Calculated properties

Compound	Symmetry	Functional	net magnetization [μB per atom]
Pd<sub>2</sub>Si<sub>3</sub>	P6<sub>3</sub>/mmc	r2SCAN meta-GGA	0.00
ScGa<sub>17</sub>O<sub>42</sub>As<sub>6</sub>	P1	r2SCANh	0.00
Y3Rh2Cd3	P-62m	r2SCAN meta-GGA	0.00
Zr<sub>4</sub>As<sub>3</sub>	I-43d	r2SCAN+rVV10	0.00